Calculated properties

Sc substituting for Ga paired with an N vacancy at the 180° domain wall on (10-10) in wurtzite GaN, zigzag IDB* wall, defect with q = +1 at (0.333, 0.667, 0) + (-0.333, 0.333, 0) (non-polar parent cell, fractional), A_wall = 99 Å² per defect, flat-wall switching path; LDA on r2SCAN+rVV10 geometries (remark: not checked against measurements; uncorrected for its images' field, which can attract the wall); highest overall climb for the wall to pass the defect (easier direction): 3.868 eV; highest overall climb for the wall to pass the defect (harder direction): 3.880 eV
aluminum substituted for hafnium at the head-to-tail 90° domain wall on the (011) plane of HfO2 (space group Pca2_1), twin law (a,c,b) exchanging the b and c axes, defect in the -1 charge state at (0.5, 0.5, 0) of the nonpolar parent structure, one every 74 Å² of wall, wall migration path keeping each O in its own cation tetrahedron; r2SCAN+rVV10 (remark: not checked against measurements; the periodic cell distorts the wall's potential step; the wall slides freely from some places; only estimated from the clean wall's barrier; uncorrected for its images' field, which can attract the wall); highest overall climb for the wall to pass the defect (easier direction): 0.319 eV; highest overall climb for the wall to pass the defect (harder direction): 0.353 eV
wurtzite GaN with a V_Ga–O_N pair at the 180° (10-10) domain boundary, zigzag IDB* wall, defect with q = -2 at (0.333, 0.667, 0) + (-0.333, 0.333, 0) (non-polar parent cell, fractional), A_wall = 99 Å² per defect, flat-wall switching path; r2SCAN on r2SCAN+rVV10 geometries (remark: not checked against measurements; uncorrected for its images' field, which can attract the wall); highest overall climb for the wall to pass the defect (easier direction): 4.112 eV; highest overall climb for the wall to pass the defect (harder direction): 4.198 eV
Mg in place of Al paired with Hf in place of Al at the 180° domain wall on (11-20) in wurtzite AlN, the armchair inversion boundary, charge 0, defect at (0.333, 0.667, 0) and (-0.333, 0.333, -0.5) of the non-polar parent's cell, one defect per 107 Å² of wall, wall moving held flat; HSE06 on r2SCAN+rVV10 geometries (remark: not checked against measurements); highest overall climb for the wall to pass the defect (easier direction): 2.063 eV; highest overall climb for the wall to pass the defect (harder direction): 2.118 eV; barrier for the same area of wall without the defect: 2.017 eV
Sc_Al–Sc_Al pair at the 180° (11-20) domain wall in wurtzite AlN, inversion boundary with armchair geometry, translated as a flat plane, one defect of charge 0 per 107 Å² of boundary, on sites (0.333, 0.667, 0) and (-0.333, 0.333, -0.5) of the nonpolar prototype cell; LDA on r2SCAN+rVV10 geometries (remark: not checked against measurements); highest overall climb for the wall to pass the defect (easier direction): 2.078 eV; highest overall climb for the wall to pass the defect (harder direction): 2.099 eV; barrier for the same area of wall without the defect: 1.946 eV
vacancy of O at the head-to-tail 90° domain wall on (101) in tetragonal PbTiO3, charge: +2, defect position (nonpolar parent cell): (0.5, 0, 0.5), domain-wall area per defect: 89 Å²; r2SCAN on r2SCAN+rVV10 geometries (remark: not checked against measurements; the periodic cell distorts the wall's potential step; uncorrected for its images' field, which can attract the wall; a lower bound); highest overall climb for the wall to pass the defect (easier direction): 0.301 eV; highest overall climb for the wall to pass the defect (harder direction): 0.415 eV
Si impurity replacing Hf at the 180° DW on (100) in the polar o-phase (Pca2_1) of HfO2, tetragonal order retained and polar layers in registry across the DW, defect charge 0, site (0, 0, 0) of the nonpolar reference cell, 1 defect/51 Å² of DW, DW propagation by intra-tetrahedral O displacement; HSE06 on r2SCAN+rVV10 geometries (remark: not checked against measurements; the fixed cell favours places midway through a step; depends on the cell's width); highest overall climb for the wall to pass the defect (easier direction): 1.032 eV; highest overall climb for the wall to pass the defect (harder direction): 1.038 eV
vacant O site at the 180° domain wall lying in the (100) plane of the polar o-phase (Pca2₁) of Hf0.5Zr0.5O2, with the tetragonal pattern reversed and the polar layers in register, cations ordered in planes that alternate along c, charge +2, defect at (0.25, 0.75, 0.25) of the non-polar parent's cell, 3-fold O site, one defect per 51 Å² of wall, wall moving with oxygen crossing the cation plane; HSE06 on r2SCAN+rVV10 geometries (remark: not checked against measurements; the wall slides freely from some places; the top may be too high, as the path runs back on itself; a well on the path isn't counted; uncorrected for its images' field, which can attract the wall); highest overall climb for the wall to pass the defect (easier direction): 1.322 eV; highest overall climb for the wall to pass the defect (harder direction): 1.405 eV
Y_Hf–V_O pair at the 180° domain wall lying in the (010) plane of the polar o-phase (Pca2₁) of HfO2, X2^- mode changes sign across the DW, polar layers unshifted (locally Pbca), q = +1, pair at (0, 0, 0) and (-0.25, -0.25, -0.25) in the nonpolar reference cell, O_3c site, 1 pair/53 Å² of DW, DW motion by O shifts across the cation plane; HSE06 on r2SCAN+rVV10 geometries (remark: not checked against measurements; a well on the path isn't counted; uncorrected for its images' field, which can attract the wall); highest overall climb for the wall to pass the defect (easier direction): 1.048 eV; highest overall climb for the wall to pass the defect (harder direction): 1.709 eV
wurtzite AlN with a V_Al–O_N pair at the 180° (11-20) domain boundary, inversion boundary with armchair geometry, translated as a flat plane, one defect of charge -2 per 107 Å² of boundary, on sites (0.333, 0.667, 0) and (-0.333, 0.333, 0) of the nonpolar prototype cell; LDA on r2SCAN+rVV10 geometries (remark: not checked against measurements; uncorrected for its images' field, which can attract the wall); highest overall climb for the wall to pass the defect (easier direction): 2.388 eV; highest overall climb for the wall to pass the defect (harder direction): 2.461 eV
La in place of Hf paired with a vacancy of O at the head-to-tail 90° domain wall on (011) in polar orthorhombic (Pca21) HfO2, a twin that exchanges b and c, by the operation (a,c,b), charge +1, defect at (0.5, 0, 0.5) and (0.25, -0.25, 0.75) of the non-polar parent's cell, 3-fold O site, one defect per 74 Å² of wall, wall moving with oxygen staying in its cation tetrahedron; PBEsol on r2SCAN+rVV10 geometries (remark: not checked against measurements; the periodic cell distorts the wall's potential step; the wall slides freely from some places; only estimated from the clean wall's barrier; uncorrected for its images' field, which can attract the wall); highest overall climb for the wall to pass the defect (easier direction): 0.916 eV; highest overall climb for the wall to pass the defect (harder direction): 1.187 eV
vacant O site at the 180° domain wall lying in the (100) plane of the polar o-phase (Pca2₁) of ZrO2, with the tetragonal pattern reversed and the polar layers in register, charge +2, defect at (0.25, 0.25, 0.25) of the non-polar parent's cell, 4-fold O site, one defect per 51 Å² of wall, wall moving with oxygen crossing the cation plane; HSE06 on r2SCAN+rVV10 geometries (remark: not checked against measurements; the wall slides freely from some places; uncorrected for its images' field, which can attract the wall); highest overall climb for the wall to pass the defect (easier direction): 0.476 eV; highest overall climb for the wall to pass the defect (harder direction): 0.478 eV
vacant O site at the 180° domain wall lying in the (010) plane of the polar o-phase (Pca2₁) of HfO2, with the tetragonal pattern kept and the polar layers in register, at -1% biaxial strain across the polar axis, charge +2, defect at (0.25, 0.25, 0.25) of the non-polar parent's cell, 4-fold O site, one defect per 53 Å² of wall, wall moving with oxygen staying in its cation tetrahedron; PBEsol on r2SCAN+rVV10 geometries (remark: not checked against measurements; the wall slides freely from some places; uncorrected for its images' field, which can attract the wall); highest overall climb for the wall to pass the defect (easier direction): 1.032 eV; highest overall climb for the wall to pass the defect (harder direction): 1.033 eV
paired Sc_Al and O_N substituents at the 180° DW on (21-30) in wz-AlN, IDB*-type boundary kinked every 2½ cells, advancing by displacement of its kinks, defect in the +1 charge state occupying (0.333, 0.667, 0) and (-0.333, 0.333, 0) of the non-polar parent structure's cell, 123 Å² of wall per defect; LDA on r2SCAN+rVV10 geometries (remark: not checked against measurements; uncorrected for its images' field, which can attract the wall); highest overall climb for the wall to pass the defect (easier direction): 1.675 eV; highest overall climb for the wall to pass the defect (harder direction): 1.724 eV
Sr impurity replacing Hf at the 180° DW on (010) in the polar o-phase (Pca2_1) of HfO2, tetragonal order retained and polar layers in registry across the DW, defect charge -2, site (0, 0, 0) of the nonpolar reference cell, 1 defect/53 Å² of DW, DW propagation by intra-tetrahedral O displacement; LDA on r2SCAN+rVV10 geometries (remark: not checked against measurements; the wall slides freely from some places; uncorrected for its images' field, which can attract the wall); highest overall climb for the wall to pass the defect (easier direction): 0.453 eV; highest overall climb for the wall to pass the defect (harder direction): 0.455 eV
paired Mg_Al and O_N substituents at the 180° DW on (21-30) in wz-AlN, IDB*-type boundary kinked every 2½ cells, advancing by displacement of its kinks, defect in the 0 charge state occupying (0.333, 0.667, 0) and (-0.333, 0.333, 0) of the non-polar parent structure's cell, 82 Å² of wall per defect; HSE06 on r2SCAN+rVV10 geometries (remark: not checked against measurements); highest overall climb for the wall to pass the defect (easier direction): 1.224 eV; highest overall climb for the wall to pass the defect (harder direction): 1.266 eV; barrier for the same area of wall without the defect: 1.011 eV